Computed values

Calculations on a neutral Nb monovacancy in tetragonal ZrNb2CN2 (I4/mmm) (supercell size: 30 atoms) with GGA-PBEsol yield a mean outward relaxation of the nearest neighbours around the defect of 0.084 Å and a maximum host-atom displacement Δr_max of 0.177 Å.
With GGA-PBEsol, we obtain for a neutral Zn antisite on the Se site in ZnSe (supercell size: 32 atoms) a mean outward relaxation of the nearest neighbours around the defect of 0.041 Å and a maximum host-atom displacement Δr_max of 0.041 Å.
Calculations on a neutral C monovacancy (site 3 of 5) in trigonal SnSi4C5 (P3m1) (supercell size: 30 atoms) with GGA-PBE yield a mean outward relaxation of the nearest neighbours around the defect of -0.102 Å and a maximum host-atom displacement Δr_max of 0.163 Å.
Calculations on a neutral Pt monovacancy in half-Heusler LaPtBi (supercell size: 24 atoms) with r²SCAN yield a mean outward relaxation of the nearest neighbours around the defect of -0.030 Å and a maximum host-atom displacement Δr_max of 0.113 Å.
With GGA-PBEsol, we obtain for a neutral Ni monovacancy in tetragonal CaNi2P2 (I4/mmm) (supercell size: 25 atoms) a mean outward relaxation of the nearest neighbours around the defect of 0.001 Å and a maximum host-atom displacement Δr_max of 0.059 Å.
With GGA-PBEsol, we obtain for a neutral P antisite on the Lu site in xenotime-type LuPO4 (supercell size: 36 atoms) a mean outward relaxation of the nearest neighbours around the defect of 0.008 Å and a maximum host-atom displacement Δr_max of 0.277 Å.
Calculations on a neutral Te monovacancy (site 1 of 4) in orthorhombic WTe2 (supercell size: 24 atoms) with PBE+D3(BJ) yield a mean outward relaxation of the nearest neighbours around the defect of 0.127 Å and a maximum host-atom displacement Δr_max of 0.295 Å.
With GGA-PBE, we obtain for a neutral O monovacancy (site 2 of 3) in orthorhombic RuIr3O8 (Cmmm) (supercell size: 24 atoms) a mean outward relaxation of the nearest neighbours around the defect of -0.135 Å and a maximum host-atom displacement Δr_max of 0.223 Å.